Computed values

Calculations on gas-phase Si2H6 oxidative addition at (acac)Ir(COD) forming (acac)Ir(SiH3)2(COD) (acac: acetylacetonate, cod: 1,5-cyclooctadiene) with ωB97X-D3(BJ) yield a product-state d_Si–Si of the scissile bond after cleavage of 3.00 Å, a bond order (Mayer) of the cleaved silicon–silicon bond in the reaction product of 0.15, a product Ir-Si bond length (bond formed by the reaction) of 2.36 Å and a Hirshfeld partial charge on Ir in the reaction product of 0.15 e.
With B3LYP-D4/C-PCM, we obtain for the second transition state in the aqueous oxidation of the Si-Si bond of SiF-Si at a corner of a ten-atom cage cut from silicon and capped with H, as on a (111) face (a cluster model of silicon) by peracetic acid (3 further explicit waters, etchant at 1 mol/L, multistep oxidation; at this point: Si-O forms, Si-Si breaks, O-O breaks and H transfer) a Si–Si distance to the leaving group of 2.436 Å and an imaginary frequency magnitude of 454 cm-1.
Calculations on the first transition state in the aqueous cleavage of the Si-Si bond of SiH2(OH)-SiH2OH (a cluster model of silicon) by water (3 further explicit waters, in pure water, associative path; at this point: Si-O forms and 2 H transfers) with B3LYP-D4/C-PCM yield a Si–Si distance to the leaving group of 2.352 Å, an imaginary frequency magnitude of 711 cm-1, a Si-O distance (forming bond) of 1.852 Å and an angle of the bond being formed to the leaving-group bond of 96 deg.
Calculations on the second transition state in the aqueous oxidation of the Si-Si bond of Si(OH)3-SiH3 (a cluster model of silicon) by HO2⁻ (2 further explicit waters, etchant at 1 mol/L, multistep oxidation; at this point: Si-O forms, Si-Si breaks, O-O breaks and H transfer) with B3LYP-D4/C-PCM yield a Si–Si distance to the leaving group of 2.494 Å and an imaginary frequency magnitude of 414 cm-1.